DFT results

CoCuAl3 [P3m1], (11-20) surface, 6.1 Å film; DFT-PBEsol; surface energy: 1.79 J/m^2
Zr2S2SeTe, sheet; DFT-PBE; electron affinity: 4.96 eV
Mo3CrN4 [P-6m2]; DFT-PBE (remark: doubtful); compression modulus: 346 GPa
orthorhombic Ta2CuAl [Pmmm, No. 47], (110) face, t_film = 4.6 Å; DFT-PBE; average nearest-neighbor distance: 2.688 Å; film thickness t from the outermost nuclear positions: 3.282 Å; minimum atomic pair distance r_min: 2.647 Å
CoB [Pnma]; DFT (LDA) (remark: doubtful); DOS within ~0.2 eV of EF: 0.171 states/eV per atom
CsCl-type FeRh, Au_Rh, substitution level 1/16; DFT-PBEsol; substitution energy: 0.64 eV
orthorhombic TaNb4VN6 [Amm2, No. 38]; PET-OMAD-S (machine-learned potential); Voigt–Reuss–Hill shear modulus: 174.4 GPa; Young's modulus (Voigt–Reuss–Hill average): 438.2 GPa; highest Gamma-point phonon wavenumber of the calculated cell: 681.0 1/cm; excess enthalpy over a mechanical mixture of P-62m TaNb5N6 and P-62m TaV5N6: 18.62 meV/atom; Poisson's ratio (Voigt–Reuss–Hill average): 0.256; polycrystalline longitudinal sound velocity: 7.524 km/s
CuPt [P4/mmm], (110) surface, 7.8 Å film; DFT-PBE (remark: doubtful); DOS within ~0.2 eV of EF: 0.829 states/eV per atom
rutile HfO2 [P4_2/mnm, No. 136], (001) face, t_film = 8.1 Å; DFT (LDA); electron affinity: 2.45 eV; vs experiment: HfO2 (phase not stated): electron affinity 2.5 eV
Hf5CP4 [I4/m]; PET-OMat-S (machine-learned potential); single-crystal elastic constant C44: 57.93 GPa; highest Gamma-point phonon wavenumber of the calculated cell: 524.0 1/cm; Poisson's ratio (Voigt–Reuss–Hill average): 0.252; polycrystalline longitudinal sound velocity: 5.022 km/s; transverse elastic wave velocity in the polycrystal: 2.891 km/s; Debye temperature from elastic constants: 372.1 K
PdNiSi2 [Pmn21], (010) surface, 5.4 Å film; DFT-PBEsol; DOS within ~0.2 eV of EF: 0.685 states/eV per atom
trigonal ordered Cd0.5Zn0.5O [P3m1, No. 156], Ga_Zn, substitution level 1/9; AM05; theoretical HOMO-LUMO energy gap ΔEHL: 0.000 eV